optB88-vdW//rev-vdW-DF2 gives the reaction IrCl₃* + Zn* → IrCl₂* + ZnCl* on Ir(111) precovered with 15.5 Zn per nm² (supercell area of 1.03 nm²) (remark: the same calculation in rev-vdW-DF2 missed its lab check on clean surfaces' barriers; it may split as it lands; the path may rise further; the barrier may be too low, as DFT didn't follow the whole path; only an estimate, as no saddle converged; the top lies below the separated reactants or products) an activation barrier from the separately adsorbed reactants of -0.67 eV.
rev-vdW-DF2 predicts that the reaction Ru(acac)2(CO)2* + H* → Ru(acac)(CO)2* + Hacac* on Ru(10-11) (Hacac: acetylacetone (enol), acac: acetylacetonate) (remark: this method missed its lab check; the path may rise further; the barrier may be far too high, as the path may not begin at the reactant's lowest pose; only an estimate, as no saddle converged) has an activation barrier from the separately adsorbed reactants of 1.71 eV.
rev-vdW-DF2 predicts that the reaction N₂H₄* + F* → NH₂NH* + HF* on Mo(321) precovered with 10.8 F per nm² (supercell area of 1.11 nm²) (remark: this method missed its lab check on clean surfaces' barriers; the layer rearranges into a higher form than its reference, and a lower one may exist) has an activation barrier from the separately adsorbed reactants of 0.94 eV.